Calculated properties

With r2SCAN+rVV10, we obtain for an isolated slab with 2 metal-atom layers built from bulk P42/nmc HfO2 in the (101) orientation (indexed with a = 3.6 Å, b = 3.6 Å, c = 5.2 Å, slab cell relaxed in plane, per-area values normalized to the as-cut area, no adsorbates) (remark: not checked against measurements; the film left that phase as it relaxed, and what it became depends on the search) an ECN of cation layer 1 from each surface, averaged over the two sides of 6.9.
With r2SCAN+rVV10, we obtain for wurtzite GaN co-doped with Be (25% of cation sites) and Si (25% of cation sites) (zero pressure, one Ga24Be12Si12N48 SQS) an average Born dynamical charge of N transverse to the c axis of -2.55 e and a mean Z*∥(N), parallel to c of -2.67 e.
Calculations on wurtzite GaN with Mg on 12.5% of the cation sites and Zr on 12.5% of the cation sites (stress-free, one quasi-random Ga36Mg6Zr6N48 cell) with DFT-PBEsol (remark: not checked against measurements) yield a static dielectric constant perpendicular to c at fixed strain of 11.04 and a static k value along c at fixed strain of 14.06.
Calculations on the reaction Ni(EtCp)* → Ni(cyclo[C(CHCH3)CHCHCHCH])* + H* on Si-terminated NiSi2(111) with harmonic transition-state theory on optB88-vdW//rev-vdW-DF2 (remark: the same calculation in rev-vdW-DF2 missed its lab check on barriers; a bond is so stretched that an adsorbate may be little more than its pieces) yield a log10 of the site-normalized backward rate constant in s⁻¹ at unit coverages, 300 °C of 4.9.
With DD-PBE0, we obtain for N on O's site in amorphous In-Ga oxide (In:Ga = 2:1) (at an O site originally bonded to Ga at 1.90 Å, In at 2.03 Å, In at 2.18 Å) (remark: a learned potential made the glass; not checked against measurements, and a related check on crystals missed; a single hole may be bound too weakly; one site in one model) an effective electron correlation energy (U) of 0.13 eV.
With transition-state theory on r2SCAN+rVV10, we obtain for bis(acetylacetonato)dioxomolybdenum adsorbed on amorphous Si3N4, surface groups: 4.3 NH2/nm² + 4.3 NH/nm² (supercell area 2.33 nm², p_gas = 10 Pa) (remark: not checked against measurements; one patch of a glass that a learned potential made; the slab has a lower form) a base-10 logarithm of the equilibrium fractional coverage of the intact adsorbate at 250 °C, without reactions of -4.8.
With DFT-PBEsol, we obtain for vacancy-compensated Gd-doped Pca2₁ Hf0.5Zr0.5O2, Gd on 12.5% of cation sites and vacancies on 3.12% of O sites (zero pressure, one Hf14Zr14Gd4O62 SQS) (remark: not checked against measurements) a Hill average of the bulk modulus, KH of 199 GPa and a GH of 84 GPa.
Calculations on the reaction Al(acac)(CH3)2* → Al(acac)(CH3)* + CH3* on Rh(111) (acac: acetylacetonate) with rev-vdW-DF2 (remark: this method missed its lab check; a bond is so stretched that an adsorbate may be little more than its pieces) yield an ETS − EIS, with the adsorbed reactant as initial state of 0.02 eV.
With binary-encounter-Bethe (BEB) theory on Hartree-Fock orbitals with an ωB97M-V threshold, we obtain for gaseous Rh(CO)(N2) (name: carbonyl(dinitrogen)rhodium) (remark: not checked against measurements; Hartree-Fock's electronic state may differ from DFT's) a Maxwellian-averaged ionization rate coefficient at an electron temperature of 2 eV of 4.8e-16 m³/s, a Maxwellian-averaged ionization rate coefficient at an electron temperature of 3 eV of 2.9e-15 m³/s, a Maxwellian-averaged ionization rate coefficient at an electron temperature of 5 eV of 1.6e-14 m³/s and a Maxwellian-averaged ionization rate coefficient at an electron temperature of 10 eV of 7.3e-14 m³/s.
With DFT (r2SCAN), we obtain for H bound to the Ti vacancy in titanium disilicide (TiSi2) (space group Fddd) (remark: not checked against measurements) a base-10 logarithm of the number of vacancies per host atom needed to bind half of the hydrogen atoms at 100 °C of -4.4, a base-10 logarithm of the number of vacancies per host atom needed to bind half of the hydrogen atoms at 400 °C of -2.7 and a base-10 logarithm of the number of vacancies per host atom needed to bind half of the hydrogen atoms at 800 °C of -1.9.
With rev-vdW-DF2, we obtain for RuC (space group P-6m2) (remark: has imaginary modes) an atomic volume of 10 Å³ per atom.
With DFT-PBEsol, we obtain for the band of the O-H stretch of OH bonded to Hf (the 3rd highest in wavenumber of 3 such; one mode per cell) at the reacting site before the step Hf-O-H* + SiH3(NiPr2) → Hf-O-SiH3* + HNiPr2 (earlier: HfCl4 binds at O-H and loses Cl as HCl, then H2O replaces the grafted group's Cl with OH, releasing HCl (three times)) on (101)-oriented alpha-cristobalite SiO2 with 4.9 Q3 Si-OH surface sites per nm² (1.6 nm² surface cell) (remark: such values missed their lab check in r2SCAN+rVV10) a harmonic wavenumber of 3709 1/cm.
Calculations on the TaF + F⁺ + 2e⁻ channel in the electron ionization of gas-phase TaF2 with r2SCAN-D4//ωB97X-D3(BJ) (remark: not checked against measurements; a ground state's spin is unsure) yield a reaction threshold energy from thermochemistry at 0 K of 24.49 eV.
Calculations on the complex formed by a fluorine atom occupying an oxygen lattice site and a hydrogen interstitial (F(O)–H(i)) in HZO (HfZrO4) (space group Pc) (polar orthorhombic phase, alternating Hf/Zr (001) layers, charge state -1, S = 1/2, O site coordinated by 1 Hf and 2 Zr (average distance 2.11 Å), approximately C1 symmetry) with hybrid DFT (HSE06) (remark: this charge is never the stable one) yield a total net spin on fluorine atoms of 0.04 electrons, a total net spin on hydrogen atoms of 0.07 electrons, a total net spin on hafnium atoms of 0.04 electrons, a total net spin on oxygen atoms of 0.22 electrons and a total net spin on zirconium atoms of 0.63 electrons.
With ωB97M-V without VV10//ωB97X-D3(BJ), we obtain for gaseous ZrCl3(OSiH3) (name: trichloro(siloxo)zirconium) (remark: not checked against measurements) a mean static electronic polarizability volume α′ of 16.7 Å^3.
Calculations on Se on O's site in InGaZnO4 (space group P2/m) (Ga and Zn ordered in rows, charge +3, spin 1/2, on the O site with 1 Ga and 3 In at a mean 2.15 Å, about C1 symmetry, nucleus: O with 1 Zn at 2.00 Å, 2 In at 2.18 to 2.19 Å and 1 Se at 2.28 Å, 2.28 Å from the atom with the most spin) with hybrid DFT (HSE06) (remark: this charge is never the stable one) yield an a_iso(¹⁷O) of -112 MHz, a ¹⁷O anisotropic HFCC A_aniso (A∥ = A_iso + 2A_aniso) of -52.3 MHz, an electric quadrupole interaction constant eQV_zz/h of O-17 of -4.64 MHz, an asymmetry of the EFG tensor of 0.34, a Voronoi atomic spin population ρ of 0.325 electrons and a Ns↑ − Ns↓ in the atom's PAW sphere of 0.015 electrons.
Calculations on YCI (space group C2/m) (geometry optimized at the r²SCAN level, axis convention b < a < c) with LAK + Boltzmann transport with a constant mean free path (remark: the same calculation in r2SCAN missed its lab check; without dispersion, so weakly bound layers or chains may lie too far apart; so anisotropic that a polycrystal's value can lie far from the mean; numerically unsure, as it hardly conducts in one direction) yield an effective carrier density derived from the magnitude of the averaged Hall coefficient at 295 K of 0.324 ×10²² cm⁻³.
Calculations on a short-circuited W(001)/Hf0.5Zr0.5O2(001)/W(001) capacitor with the film in the ferroelectric Pca2_1 phase (8 cation planes thick, ordered alloy, bcc W strained to fit the film, abrupt single-domain model, polarization counted from cubic fluorite, at the interface that the polarization points toward) with r2SCAN+rVV10 (remark: not checked against measurements; the electrode is strained by up to 5.2%) yield an O(film)–W(electrode) contacts per unit interface area of 9.5 per nm², a min. contact length (film O to electrode W) of 2.04 Å, an average length of interfacial contacts between O atoms of the film and W atoms of the electrode of 2.18 Å, a Zr(film)–W(electrode) contacts per unit interface area of 17.0 per nm², a min. contact length (film Zr to electrode W) of 2.79 Å and an average length of interfacial contacts between Zr atoms of the film and W atoms of the electrode of 3.37 Å.
With rev-vdW-DF2//r2SCAN+rVV10, we obtain for the reaction Hf(NMe2)4 → C8H23HfN4* + H* (by C-H scission; Hf(NMe2)4 = tetrakis(dimethylamido)hafnium) at a full inhibitor layer of (dimethylamino)dimethyl(octyl)silane (bound by SiMe2(nOct)(NMe2) → SiC12H28N* + ½ H2; 1.3 per nm²) on pristine Cu(111) (surface cell area 1.48 nm²) (remark: not checked against measurements; the inhibitors move aside, over an unknown barrier) a ΔE_rxn (separated reactants → adsorbed products) of 0.80 eV.
Calculations on an intermediate in the gas-phase formation of IrHF5 and SiF(CH3)3 from IrF6 and SiH(CH3)3 via ligand exchange (quartet, whose only reacting bonds are the old Ir-F and the new Si-F) with ωB97X-D3(BJ) yield a silicon–fluorine distance for the bond that the reaction forms of 1.73 Å and a Mayer bond order of the new Si–F bond made by the reaction of 0.68.
Calculations on the gas-phase ion-pair formation e⁻ + Ge(SiMe3)Cl3 → GeCl3⁻ + SiMe3⁺ + e⁻ with PBE0-D3(BJ)//ωB97X-D3(BJ) (remark: not checked against measurements) yield a reaction threshold energy from thermochemistry at 0 K of 5.82 eV.
With LAK on r2SCAN geometries, we obtain for an O atom (bonded to 1 In, 1 Ga and 1 Zn; 2.21 Å from the defect) at an O vacancy holding one H (charge +1; as H on metal; the missing O was bonded to 2 Ga and 1 Zn; nearest metals Ga at 1.8 Å, Zn at 2.1 Å, Ga at 2.3 Å, Zn at 2.9 Å and In at 3.2 Å) in amorphous In-Ga-Zn-O (In:Ga:Zn = 2:1:2) (remark: such values missed their lab check; a learned potential made the glass) an oxygen-17 quadrupolar coupling C_Q of 4.42 MHz.
Calculations on MoF5 adsorbed on Si-terminated Mo3Si(110) with detailed balance with unit sticking on RPBE//rev-vdW-DF2 (remark: the same calculation in rev-vdW-DF2 missed its lab check on binding energies; some starts fell apart, so it may be short-lived) yield a log₁₀ of the desorption rate coefficient in s⁻¹ at 200 °C of 4.3, a log₁₀ of the desorption rate coefficient in s⁻¹ at 300 °C of 6.9 and a log₁₀ of the desorption rate coefficient in s⁻¹ at 400 °C of 8.6.
Calculations on cation-codoped polar orthorhombic Hf0.5Zr0.5O2 containing La (6.25% of cation sites) and Ta (6.25% of cation sites) (coherently strained (001) film, -2% biaxial, disorder represented by one Hf14Zr14La2Ta2O64 quasirandom cell, single ferroelectric domain, 1-axis long, 3-axis parallel to the fluorite-referenced polarization) with DFT (LDA) (remark: not checked against measurements) yield an effective d33 of a film clamped by its substrate, along the film normal of -3.16 pm/V.
Calculations on gaseous MeCH=NH (name: ethanimine) with PBE0-D3(BJ)//ωB97X-D3(BJ) yield a vertical ionisation energy (VIE) of 10.06 eV and an adiabatic ionisation energy of 9.25 eV.
Calculations on the aqueous conversion of C2H8O7P2 (singlet, closed by a hydrogen bond from an acidic OH to another of its oxygens, protonated at alcohol O and phosphoryl O ×4) to C2H8O7P2 (singlet, protonated at alcohol O and phosphoryl O ×4) (ligand, in any protonation state: 1-hydroxyethane-1,1-diphosphonate) with LC-ωPBE-D3(BJ)/SMD//B3LYP-D4 with no outer waters (remark: not checked against measurements) yield a standard ΔG at 25 °C of 6.3 kJ/mol.
With RPBE//r2SCAN+rVV10, we obtain for the reaction Si-H* + CoCp2 → Si-Co(C5H5)* + CpH (ligand exchange on a hydrogen-ended surface) on H-passivated Si(100)-(2×1), each dimer atom bonded to one H (1.18 nm² supercell) (remark: not checked against measurements; a spin crossing wasn't calculated) an activation barrier from the adsorbed state of 1.52 eV, a ΔETS with reactants at infinite separation as reference of 1.79 eV and a backward barrier from an intermediate of 0.47 eV.
With scalar-relativistic MP2, we obtain for a pair of neutral Mn and Zn atoms in vacuum (lowest state found, referenced to the free atoms) (remark: not checked against measurements; less sure, as one determinant describes the pair poorly) an E_int at R = 1.2 Å of 38.79 eV and an E_int at R = 1.8 Å of 4.808 eV.
With PBEsol on r2SCAN geometries, we obtain for nickel diffusion via vacancies in tantalum hemicarbide (Ta2C) (space group P-3m1) (Ta-site substitutional–vacancy pair, vacancy also on the Ta site) (remark: not checked against measurements) a solute–vacancy binding energy (positive = attractive) of 0.84 eV.
Calculations on single Sn atom on freestanding 1H-TaS2 monolayer with one S vacancy in the top S layer with r2SCAN+rVV10 on rev-vdW-DF2 geometries (remark: this method missed its lab check; noisy, as this method makes the sheet falsely magnetic) yield a binding energy at the most stable site, relative to the free atom (positive = bound) of 3.31 eV, a transition-state energy relative to the isolated atom, for passage through the sheet of 1.41 eV, a most favorable site energy, adatom on the perfect sheet as reference of 0.23 eV and a relative energy of the pass-through transition state (zero: adatom on pristine sheet) of 4.95 eV.
Calculations on boron at the coincidence-lattice interface between Ru(0001) and the N-terminated (0001) face of WC-type TaN (solute at an Ru site, 0.4 Å from the interface plane, 1.01 nm² of interface per solute atom, matching 16:13 surface unit cells, rotated 13.9°, TaN at 2.2% and 2.2% strain) with DFT (r2SCAN) (remark: not checked against measurements; an idealized interface, with no sites tried inside the TaN; the solute relaxes over 1 Å off that site) yield a segregation energy relative to an interstitial site in bulk Ru (negative = favorable segregation) of -0.76 eV.
With hybrid DFT (HSE06), we obtain for V_O near the m-HfO2(001)/a-SiO2 interface (distance from interface 1 into m-HfO2: 2.5 Å, site bonded to 4 hafnium atoms) (remark: one site in one model; this method missed its lab check) an isotropic HFCC (177Hf) of the atom with the largest spin population, charge state -1 of 42.7 MHz.